r²SCAN+U gives starovaite (KCu5V3O13) a mean Bader basin volume (K) of 18.5 Å³, a mean Bader basin volume (Cu) of 9.5 Å³, a mean Bader basin volume (V) of 7.5 Å³ and a mean Bader basin volume (O) of 13.6 Å³.
r2SCAN predicts that Cs3Zn2PaO6 (space group P-3m1) has a mean Bader basin volume (Cs) of 36.3 Å³, a mean Bader basin volume (Zn) of 14.9 Å³, a mean Bader basin volume (Pa) of 15.8 Å³ and a mean Bader basin volume (O) of 16.9 Å³.
r2SCAN predicts that nickel monophosphide (space group Pbca) has a mean Bader basin volume (Ni) of 10.3 Å³ and a mean Bader basin volume (P) of 14.7 Å³.
r2SCAN predicts that Nb2Rh5Ga (space group Pbam) has a mean Bader basin volume (Nb) of 12.2 Å³, a mean Bader basin volume (Rh) of 16.1 Å³ and a mean Bader basin volume (Ga) of 11.7 Å³.
r2SCAN predicts that CeAs2P3 (space group P2_1/m) has a mean Bader basin volume (Ce) of 21.1 Å³, a mean Bader basin volume (As) of 24.8 Å³ and a mean Bader basin volume (P) of 20.2 Å³.
r2SCAN predicts that Ca3Rh7B2 (space group R-3m) has a mean Bader basin volume (Ca) of 12.8 Å³, a mean Bader basin volume (Rh) of 19.1 Å³ and a mean Bader basin volume (B) of 7.2 Å³.
r2SCAN gives LaRh2B2C (space group I4/mmm) a mean Bader basin volume (La) of 18.7 Å³, a mean Bader basin volume (Rh) of 16.5 Å³, a mean Bader basin volume (B) of 5.7 Å³ and a mean Bader basin volume (C) of 14.6 Å³.
r2SCAN gives Sr5Sn2 (space group C2/c) a mean Bader basin volume (Sr) of 27.5 Å³ and a mean Bader basin volume (Sn) of 70.9 Å³.
r2SCAN predicts that Ba12IrPd6 (space group R-3) has a mean Bader basin volume (Ba) of 36.1 Å³, a mean Bader basin volume (Ir) of 44.6 Å³ and a mean Bader basin volume (Pd) of 47.5 Å³.
r2SCAN gives La7Ni2Te2 (space group Imm2) a mean Bader basin volume (La) of 29.1 Å³, a mean Bader basin volume (Ni) of 28.4 Å³ and a mean Bader basin volume (Te) of 40.7 Å³.
r2SCAN gives Mg5ScS6 (space group C2/m) a mean Bader basin volume (Mg) of 5.7 Å³, a mean Bader basin volume (Sc) of 11.5 Å³ and a mean Bader basin volume (S) of 29.1 Å³.
r²SCAN+rVV10 predicts that C11H11BrN2O2 (space group P2_1) has a mean Bader basin volume (C) of 9.5 Å³, a mean Bader basin volume (H) of 6.0 Å³, a mean Bader basin volume (O) of 15.8 Å³, a mean Bader basin volume (N) of 10.0 Å³ and a mean Bader basin volume (Br) of 36.2 Å³.
r²SCAN+rVV10 gives Ba2AuP2 (space group C2/m) a mean Bader basin volume (Ba) of 26.9 Å³, a mean Bader basin volume (Au) of 25.8 Å³ and a mean Bader basin volume (P) of 28.5 Å³.
r2SCAN gives Y2ScRh3 (space group Cmmm) a mean Bader basin volume (Y) of 14.2 Å³, a mean Bader basin volume (Sc) of 10.7 Å³ and a mean Bader basin volume (Rh) of 24.6 Å³.
r²SCAN+rVV10 predicts that RbCu2I3 (space group Pnma) has a mean Bader basin volume (Rb) of 29.5 Å³, a mean Bader basin volume (Cu) of 14.8 Å³ and a mean Bader basin volume (I) of 46.0 Å³.
r²SCAN+rVV10 predicts that CsBa2SnS4Cl (space group P2_1/c) has a mean Bader basin volume (Cs) of 37.5 Å³, a mean Bader basin volume (Ba) of 26.9 Å³, a mean Bader basin volume (Sn) of 17.1 Å³, a mean Bader basin volume (S) of 33.3 Å³ and a mean Bader basin volume (Cl) of 34.4 Å³.
r2SCAN gives CrPd12Sb3 (space group P4/mmm) a mean Bader basin volume (Cr) of 11.3 Å³, a mean Bader basin volume (Pd) of 16.0 Å³ and a mean Bader basin volume (Sb) of 17.0 Å³.
r2SCAN predicts that Ba5Ga2Al3Pb (space group P-6m2) has a mean Bader basin volume (Ba) of 30.6 Å³, a mean Bader basin volume (Ga) of 34.8 Å³, a mean Bader basin volume (Al) of 22.5 Å³ and a mean Bader basin volume (Pb) of 59.7 Å³.
r2SCAN gives CrCoH (space group Pmma) a mean Bader basin volume (Cr) of 9.6 Å³, a mean Bader basin volume (Co) of 11.8 Å³ and a mean Bader basin volume (H) of 3.5 Å³.
r2SCAN gives Cs4Au3As (space group Pmm2) a mean Bader basin volume (Cs) of 41.7 Å³, a mean Bader basin volume (Au) of 39.1 Å³ and a mean Bader basin volume (As) of 38.0 Å³.
r2SCAN predicts that TiRh5As (space group P4/mmm) has a mean Bader basin volume (Ti) of 8.9 Å³, a mean Bader basin volume (Rh) of 16.0 Å³ and a mean Bader basin volume (As) of 13.5 Å³.
r2SCAN predicts that Mg5Au6Ge (space group Cmmm) has a mean Bader basin volume (Mg) of 5.7 Å³, a mean Bader basin volume (Au) of 27.5 Å³ and a mean Bader basin volume (Ge) of 17.2 Å³.
r2SCAN gives Ba6PtAg2 (space group P21/c) a mean Bader basin volume (Ba) of 43.5 Å³, a mean Bader basin volume (Pt) of 43.2 Å³ and a mean Bader basin volume (Ag) of 54.2 Å³.
r²SCAN+rVV10 gives RaLaBr4 (space group C2/c) a mean Bader basin volume (Ra) of 31.5 Å³, a mean Bader basin volume (La) of 23.1 Å³ and a mean Bader basin volume (Br) of 37.5 Å³.
r²SCAN+U gives Sr6InCr(BO3)6 (space group R-3) a mean Bader basin volume (Sr) of 16.2 Å³, a mean Bader basin volume (In) of 11.5 Å³, a mean Bader basin volume (Cr) of 7.7 Å³, a mean Bader basin volume (B) of 1.5 Å³ and a mean Bader basin volume (O) of 14.4 Å³.
r²SCAN+U predicts that mullite-type BiMn2O5 has a mean Bader basin volume (Bi) of 16.5 Å³, a mean Bader basin volume (Mn) of 7.9 Å³ and a mean Bader basin volume (O) of 12.3 Å³.
r2SCAN gives LaZr (space group Pbcm) a mean Bader basin volume (La) of 32.5 Å³ and a mean Bader basin volume (Zr) of 29.1 Å³.
r2SCAN predicts that Ni3Pd3Sn2 (space group Pmmm) has a mean Bader basin volume (Ni) of 12.0 Å³, a mean Bader basin volume (Pd) of 16.1 Å³ and a mean Bader basin volume (Sn) of 15.3 Å³.
r2SCAN gives MnFeRuSi (space group F-43m) a mean Bader basin volume (Mn) of 9.5 Å³, a mean Bader basin volume (Fe) of 11.0 Å³, a mean Bader basin volume (Ru) of 15.9 Å³ and a mean Bader basin volume (Si) of 11.5 Å³.
r2SCAN predicts that Ce2TcNi3Si4 (space group P-4m2) has a mean Bader basin volume (Ce) of 18.7 Å³, a mean Bader basin volume (Tc) of 18.5 Å³, a mean Bader basin volume (Ni) of 14.4 Å³ and a mean Bader basin volume (Si) of 14.7 Å³.
r²SCAN+rVV10 gives BaInGe2S6 (space group C2/c) a mean Bader basin volume (Ba) of 26.1 Å³, a mean Bader basin volume (In) of 16.6 Å³, a mean Bader basin volume (Ge) of 14.4 Å³ and a mean Bader basin volume (S) of 28.8 Å³.
r2SCAN predicts that BaSrMg2F8 (space group I-4) has a mean Bader basin volume (Ba) of 22.9 Å³, a mean Bader basin volume (Sr) of 16.4 Å³, a mean Bader basin volume (Mg) of 5.1 Å³ and a mean Bader basin volume (F) of 16.7 Å³.